Simulation summary

We ran LAK on r2SCAN geometries on an O atom (bonded to 1 In and 3 Zn; 3.68 Å from the defect) at interstitial H (charge +1; as a hydroxyl; nearest metals Zn at 2.2 Å, Zn at 2.3 Å, Zn at 2.5 Å, Zn at 2.7 Å and Zn at 2.7 Å) in indium zinc oxide (amorphous, 1 In per 3 Zn) (remark: such values missed their lab check; a learned potential made the glass) and found that its oxygen-17 quadrupolar coupling C_Q is 3.01 MHz.
We ran LAK on r2SCAN geometries on an O atom (bonded to 1 In and 3 Zn at 1.96 to 2.23 Å) in indium zinc oxide (amorphous, 1 In per 2 Zn) (quenched sample no. 5, free of defects) (remark: such values missed their lab check; a learned potential made the glass) and found that its oxygen-17 quadrupolar coupling C_Q is 3.66 MHz.
We ran r2SCAN+rVV10 on initially bare 4H-SiC(11-20) after adsorption of 11.2 F per nm² (surface area of 1.07 nm² per cell) (remark: a rebuilt layer, which a real surface needn't reach) and found that its pre-modification mean Bader charge of surface Si that becomes bonded to 1 added F is 2.78 e, its final-state mean Bader charge of surface silicon bonded to 1 added F is 2.89 e, its mean d(Si–C) of intact back bonds, pre-modification, surface Si receiving 1 added F is 1.819 Å and its average backbond length to C after the modification for surface Si bound to 1 of the added F (intact backbonds only) is 1.866 Å.
We ran LAK ΔSCF on r2SCAN geometries on a random atom in gallium zinc oxide (amorphous, 1 Ga per 5 Zn) (undefected) (remark: not checked against measurements; a learned potential made the glass) and found that its avg. ΔBE(Ga 2p) (14 sites, vs. mean Ga BE of the defect-free film) is 0.05 eV, its lowest Ga 2p core-level shift among 14 sites, relative to the mean Ga 2p binding energy of the defect-free film is -0.30 eV, its Ga 2p binding energy minus its mean over Ga atoms in the defect-free film, highest of 14 sites is 0.21 eV, its Ga 2p ΔBE spread (1σ over 14 sites) is 0.16 eV, its avg. ΔBE(O 1s) (56 sites, vs. mean O BE of the defect-free film) is 0.11 eV and its lowest O 1s core-level shift among 56 sites, relative to the mean O 1s binding energy of the defect-free film is -0.53 eV.
We ran LAK on r2SCAN geometries on an O atom (bonded to 2 In and 1 Ga at 1.85 to 2.14 Å) in amorphous In-Ga-Zn oxide (In:Ga:Zn = 3:1:1) (defect-free, quenched sample 5) (remark: such values missed their lab check; a learned potential made the glass) and found that its oxygen-17 quadrupolar coupling C_Q is 4.83 MHz.
When the band of the bend of OH bonded to Ga and In (mixed with the bend of OH bonded to two Zn; the 3rd highest in wavenumber of 3 such; one mode per cell) at the reacting site before the step O-H* + O-AlMe2* → (O)2AlMe* + CH4 (earlier: AlMe3 monomer binds at O-H and loses Me as CH4) on amorphous InGaZnO4 with a surface OH density of 6.9 nm⁻² (in-plane cell area of 1.2 nm²) is calculated with r2SCAN+rVV10 (remark: such values missed their lab check in r2SCAN+rVV10; one small patch, and a learned potential made the glass; noisy force constants), the vibrational frequency in the harmonic approximation is 715 cm^-1 and the harmonic wavenumber with deuterium substituted for hydrogen is 524 cm^-1.
We ran HSE06 ΔSCF on r2SCAN+rVV10 geometries on a surface Ga atom (bonded to 3 As, and to O of the adsorbate; 0.4 Å below the adsorbate-free surface's top heavy atom; one of 2 alike) beside intact adsorbed O3 on clean GaAs(110) slab (0.74 nm⁻² coverage) (remark: its lab check passed, but had no case like this; its calibration, in a metal, may not carry over; at best metastable, as a reacted form is lower; a bond of the surface opens) and found that its EB(Ga 2p3/2) (adsorbate-free surface E_vac = 0, calibrated to one experimental line) is 1122.14 eV.
We ran DFT-HSE06 on Co on Al's site in Al8SbAs7 (space group F-43m) (an ordered alloy, on the 16e site with 3 As + 1 Sb neighbours at a mean 2.49 Å) (remark: this method missed its lab check on levels) and found that its zero-phonon line energy E_ZPL for capture of an electron by the defect with charge 0 is 1.17 eV, its structural relaxation energy after a defect of charge 0 captures an electron is 0.14 eV, its mean energy of the phonons coupled to electron capture by a center of charge 0 is 37 meV, its lower bound to the Huang-Rhys S factor for electron capture at a centre in charge state 0 is 3.7, its classical NMP barrier (e⁻ capture, initial charge state 0) is 1.96 eV and its luminescence band maximum for radiative capture of an electron by the defect with charge 0 is 1.03 eV.
We ran r2SCAN ΔSCF on r2SCAN+rVV10 geometries on an S atom (in CH3O3S; bonded to 3 O and C; accepting an H bond from O) of reacted MeSO3H (split into CH3O3S (on Cu) and H (on O)) on clean Cu2O(111) slab (0.81 nm⁻² coverage) (remark: not checked against measurements; another termination may be more stable; the surface is metastable, as it has a lower form; includes a rearrangement of the slab; other products may be lower; less sure, as electrons probably drifted into a level that the hole pulls down) and found that its EB(S 2p3/2) − EB(S 2p3/2, S bonded to 3 O and C in gas-phase MeSO3H) is -1.63 eV and its final-state (screening) part of the S 2p3/2 shift (relative to S bonded to 3 O and C in gaseous MeSO3H) is -1.80 eV.
We ran DFT-r2SCAN on Ca on Hf's site next to Zr on Hf's site in monoclinic HfO2 (space group P21/c) (charge -2, atom: O with 1 Zr at 1.96 Å, 1 Hf at 2.05 Å and 1 Ca at 2.21 Å, 2.0 Å from the defect) and found that its ground-state q_Bader(O) is -1.28 e and its shift in the QTAIM atomic charge of O from its value in the defect-free crystal is 0.01 e.
When the reaction H* + H* → H2(g) (recombinative desorption; both atoms leave one Si atom) with both atoms from the first of two neighbouring top atoms that aren't dimerised (SiH-H and SiH-H) on Si(001)-(2×1)-H surface with the in-plane lattice strained −1.5% from its unstrained value (A = 2.29 nm² per surface cell) is calculated with RPBE//r2SCAN+rVV10 (remark: not checked against measurements), the E_rxn, adsorbed final state, no desorption is 1.75 eV.
We ran r2SCAN on r2SCAN+rVV10 geometries on a Cl atom (bonded to Mo; one of 2 alike) of intact adsorbed MoO2Cl2 on Ge(100)-(2×1), with one OH and one H on each dimer, and every OH on the same side of the row (coverage 0.78 per nm²) (remark: less sure, as electrons probably drifted into a level that the hole pulls down) and found that its net Bader charge of the core-ionized chlorine atom, core-hole charge included is 0.09 e and its core-hole-induced increase in the adsorbate's Bader electron count (overestimates CT) is 0.25.
When the gas-phase ion-pair formation e⁻ + AsMe2(NiPr2) → AsMe(NiPr2)⁺ + CH3⁻ + e⁻ is calculated with ωB97M-V//ωB97X-D3(BJ) (remark: not checked against measurements), the thermochemical threshold Eth(0 K) is 8.66 eV.
When a surface Zn atom (bonded to 3 O, and to O of the adsorbate; 1.2 Å below the adsorbate-free surface's top heavy atom) beside the adsorbed product of the step O-Sn(OMe)3* + H2O → O-Sn(OH)(OMe)2* + MeOH (earlier: Sn(OMe)4 monomer binds at O-H and loses OMe as MeOH) on (0001)-oriented wurtzite-phase ZnO, surface-hydroxylated to 5.6 bridging OH groups/nm² (0.92 nm⁻² coverage) is calculated with PBEsol ΔSCF on r2SCAN+rVV10 geometries (remark: its lab check passed, but had no case like this; the slab has an unscreened polarization field; the slab's own field lowers the top's lines by roughly 0.2 eV against the substrate's; the product may have lower forms), the Zn 2p3/2 core-level shift with respect to the substrate line is 0.22 eV.
When an In atom (bonded to 6 O; 3.87 Å from the defect) at interstitial H (charge -1; as H on metal; nearest metals In at 1.9 Å, In at 2.0 Å, In at 2.7 Å, In at 2.9 Å and In at 3.5 Å) in In-Ga-Zn oxide (amorphous, 4:1:1 metal atomic ratio) is calculated with HSE06 on r2SCAN geometries (remark: such values missed their lab check, which had only other elements; a learned potential made the glass; usually not the lowest form at this charge), the ¹¹⁵In quadrupole coupling C_Q (eQV_zz/h) is -223 MHz.
When the reaction CH3CH2I* → CH2CH2I* + H* on Mo(110) precovered with 1.8 CH2CHCHCH2 per nm² (1.12 nm² cell) is calculated with rev-vdW-DF2 (remark: this method missed its lab check on clean surfaces' barriers; the layer has a lower arrangement that the search missed; the clean surface's value is doubtful; the saddle is mainly another motion than the bond's breaking; further bonds break past the saddle), the transition-state destabilization relative to the clean surface, both energies referenced to the gas (positive = less stable) is 0.24 eV.
We ran RPBE on r2SCAN geometries on yttrium diffusing by the vacancy mechanism in Ti5Si3 (space group No. 193) (at a Ti lattice site with a paired Ti vacancy, rich limits bounded by the pure elements or by spontaneously forming vacancies, no competing compounds included) (remark: the same calculation in r2SCAN missed its lab check; an upper bound; diffusion in real samples may be far faster) and found that its diffusion activation energy at the equilibrium vacancy concentration under Ti-rich conditions is 5.25 eV and its diffusion activation energy at the equilibrium vacancy concentration under Si-rich conditions is 4.05 eV.
We ran collision-limit rate theory on ωB97M-V//ωB97X-D3(BJ) on the gas-phase formation of CuCl and TiCl3I from CuI and TiCl4 via ligand exchange (remark: not checked against measurements; no saddle was found, and the real rate may be far lower; one step's saddle wasn't found in DFT) and found that its log10 k∞ at 100 °C (upper limit, k∞ in cm³ molecule⁻¹ s⁻¹) is -16.9, its log10 k∞ at 200 °C (upper limit, k∞ in cm³ molecule⁻¹ s⁻¹) is -15.2, its log10 k∞ at 300 °C (upper limit, k∞ in cm³ molecule⁻¹ s⁻¹) is -14.1 and its log10 k∞ at 400 °C (upper limit, k∞ in cm³ molecule⁻¹ s⁻¹) is -13.4.
We ran LAK on r2SCAN geometries on an In atom (bonded to 5 O; 3.84 Å from the defect) at interstitial H (charge -1; as H on metal; nearest metals In at 1.7 Å, In at 2.2 Å, In at 2.6 Å, In at 2.8 Å and In at 2.9 Å) in amorphous In2O3 (remark: such values missed their lab check, which had only other elements; a learned potential made the glass; usually not the lowest form at this charge) and found that its ¹¹⁵In quadrupole coupling C_Q (eQV_zz/h) is 256 MHz.
We ran transition-state theory on r2SCAN+rVV10 with PBEsol's prefactor on a single V atom adsorbed on V(110) (remark: this method missed its lab check on barriers; functionals disagree on its spin; the slab's magnetism may be an artefact) and found that its hop frequency per pathway in the easiest direction at 25 °C is 2.1e+10 s⁻¹ and its hop frequency per pathway in the easiest direction at 100 °C is 5.5e+10 s⁻¹.
We ran DFT (LDA) on wurtzite ZnS doped with 33.3% Ca on the cation sites (stress-free, Zn32Ca16S48 SQS supercell, one configuration, monodomain) (remark: not checked against measurements) and found that its stiffness tensor element c11 is 72 GPa, its stiffness tensor element c12 is 40 GPa, its stiffness tensor element c13 is 30 GPa, its stiffness tensor element c33 is 73 GPa and its stiffness tensor element c44 is 18 GPa.
We ran PBEsol on r2SCAN geometries on zinc diffusing by the vacancy mechanism in NbAl3 (space group No. 139) (substitutional on the Al site, paired with V_Al) (remark: not checked against measurements) and found that its solute–vacancy binding energy (positive = attractive) is -0.07 eV.
When a regular Si-Si bond with added H and Cl near the interface of nitrided SiO2 on Si(001) (1.2 Å into the Si from interface 1) is calculated with DFT-HSE06 (remark: one site in one model; not checked against measurements), the binding energy (positive if bound) w.r.t. free H and Cl atoms, total charge 0 before and after is 4.42 eV, the binding energy (positive if bound) relative to a free H atom and a free Cl atom (Fermi level at the VBM of Si) is 4.42 eV, the binding energy (positive if bound) relative to a free H atom and a free Cl atom (Fermi level at mid-gap of Si) is 4.42 eV and the binding energy (positive if bound) relative to a free H atom and a free Cl atom (Fermi level at the CBM of Si) is 4.42 eV.
When N_O-Cu_i in α-Al2O3 (space group No. 167) (charge +3, spin 3/2, about C1 symmetry, nucleus: Al with 5 O at 1.78 to 2.03 Å, 1 N at 1.99 Å and 1 Cu at 2.28 Å, 1.99 Å from the atom with the most spin) is calculated with DFT-HSE06 (remark: the isotropic part lacks core polarization), the smallest-magnitude principal value of the ²⁷Al hyperfine tensor is -7.92 MHz, the intermediate-magnitude principal value of the ²⁷Al hyperfine tensor is -10.8 MHz and the largest-magnitude principal component of A(²⁷Al) is -11.2 MHz.